Simulation summary

TaWO4 [Cmmm, No. 65], N-on-O substitution (N_O) (next to 1 Ta and 2 W), 12.5% N doping; LDA (remark: doubtful: the cells may differ in a second way, such as a distortion that only some of them made, so their differences needn't come from the stated change); density of states within about 0.4 eV of the Fermi level: 0.361 states/eV per atom
HfTa3WC5 [Cm, No. 8], neutral C vacancy (V_C) (site 3 of 5), 30-atom supercell; PBE; density of states within about 0.4 eV of the Fermi level: 0.320 states/eV per atom
alpha-SnO [P4/nmm], Cu substituting for Sn, 1 in 16; LDA; density of states within about 0.4 eV of the Fermi level: 0.164 states/eV per atom; net spin moment of the cell: 0.000 μB; largest spin moment on one atom: 0.000 μB
delta-TiH2 [Fm-3m], neutral N interstitial, 48-atom cell; PBE; density of states within about 0.4 eV of the Fermi level: 0.441 states/eV per atom
Nb2SC MAX phase [P63/mmc], neutral S vacancy, 32-atom cell; PW91; density of states within about 0.4 eV of the Fermi level: 0.453 states/eV per atom
BaPbGe2O6 [P4/mmm]; PBE; density of states within about 0.4 eV of the Fermi level: 0.044 states/eV per atom
Ba2ZrRuO6 [P4/mmm, No. 123], Sr-on-Ba substitution (Sr_Ba), 1 of 8 replaced; r2SCAN; density of states within about 0.4 eV of the Fermi level: 0.200 states/eV per atom; spin polarisation near the Fermi level: -75.94 %; net spin moment of the cell: 8.411 μB; largest spin moment on one atom: 1.171 μB
β′-ZnAg [Pm-3m]; PBE; density of states within about 0.4 eV of the Fermi level: 0.253 states/eV per atom
B6AlInP4As4 [P1]; PBE (remark: doubtful: the average over energy may be far from the value at the Fermi level itself, and can even change the other way); density of states within about 0.4 eV of the Fermi level: 0.096 states/eV per atom
LuTiSi [P4/nmm, No. 129], neutral Si antisite on the Ti site (Si_Ti), 24-atom supercell; r²SCAN+D3(BJ); density of states within about 0.4 eV of the Fermi level: 0.742 states/eV per atom
beta-tin Si [I4_1/amd, No. 141]; PBEsol; density of states within about 0.4 eV of the Fermi level: 0.344 states/eV per atom
4H-Cu, substitutional Zn impurity (Zn_Cu) (site 1 of 2), 25% Zn doping; AM05; density of states within about 0.4 eV of the Fermi level: 0.279 states/eV per atom
YIn3N4 [Pm-3m]; r2SCAN (remark: doubtful: the average over energy may be far from the value at the Fermi level itself, and can even change the other way); density of states within about 0.4 eV of the Fermi level: 0.149 states/eV per atom
NbMo3S8 [Pmm2], In substituting for Mo (site 1 of 3), 1 in 6; LDA (remark: doubtful); density of states within about 0.4 eV of the Fermi level: 0.501 states/eV per atom
TaMo3S5Te3 [Pm]; r²SCAN+rVV10; density of states within about 0.4 eV of the Fermi level: 0.280 states/eV per atom
CrSi2 [I4/mmm, No. 139], Re-on-Cr substitution (Re_Cr), 1 of 9 replaced; AM05; density of states within about 0.4 eV of the Fermi level: 0.169 states/eV per atom
PtPdSi2 [P2_1/m, No. 11], In-on-Si substitution (In_Si) (site 1 of 2), 1 in every 16, with -3% equibiaxial strain parallel to (010) in the ordered crystal's frame; PBE; density of states within about 0.4 eV of the Fermi level: 0.220 states/eV per atom
Pt2Al3 [P-3m1, No. 164], Ni-on-Pt substitution (Ni_Pt), 1 of 12 replaced; PBEsol; density of states within about 0.4 eV of the Fermi level: 0.197 states/eV per atom
cubic Laves phase NbCo2, neutral Co vacancy (V_Co), 24-atom supercell; PBE; density of states within about 0.4 eV of the Fermi level: 1.609 states/eV per atom; spin polarisation near the Fermi level: -0.84 %
ordered InP0.5Sb0.5 [P3m1, No. 156], Te-on-Sb substitution (Te_Sb), doped at 1 in 9, biaxially strained by +0.5% in the (0001) plane; r2SCAN; density of states within about 0.4 eV of the Fermi level: 0.103 states/eV per atom
ZrTi3Si8 [C222], neutral Ti vacancy (10-fold site), 36-atom cell; PBEsol; density of states within about 0.4 eV of the Fermi level: 0.408 states/eV per atom
monoclinic TaS3 [P2_1/m, No. 11]; r2SCAN; density of states within about 0.4 eV of the Fermi level: 0.114 states/eV per atom
dhcp Co, substitutional Fe impurity (Fe_Co) (site 2 of 2), 25% Fe doping; r2SCAN; density of states within about 0.4 eV of the Fermi level: 0.855 states/eV per atom; spin polarisation near the Fermi level: -69.60 %; net spin moment of the cell: 7.948 μB; largest spin moment on one atom: 2.761 μB
Ni6In2BiSb [Pmm2, No. 25]; revPBE; density of states within about 0.4 eV of the Fermi level: 0.580 states/eV per atom